TlSnBr3 (R-3), on the lattice of TlSnCl3
functional: HSE06
computed band gap: 3.06 eV

trigonal NaInHfF₆ (#149)
functional: HSE06
computed band gap: 5.30 eV

trigonal Ag₃Al₂GaSe₆ (#157)
functional: HISS
computed band gap: 1.82 eV

Ta2Mo2CN (P-3m1)
functional: PBEsol
computed band gap: 0.00 eV